First-principles data

compound  space group  system  functional  remark  result
CGe₇  P4̄3m  -1.6% biaxial strain parallel to (111)  PBEsol  -  density of states within about 0.2 eV of the Fermi energy 0.086 states/eV per atom; E(ε) − E(0) 6.466 meV/atom; average of the two in-plane principal stresses (tension taken as positive) -3.222 GPa
Ba2CdO3  Pnma  -  BLYP  without LO-TO splitting  highest Γ-point phonon frequency 423 cm^-1
3R-NbS₂  R3m  under 4 GPa pressure  GFN1-xTB (tight binding)  -  atomic volume 15.1 Å3/atom
Ca₂O₈STe  P4̄m2  -  HSE06  -  calculated energy band gap 5.15 eV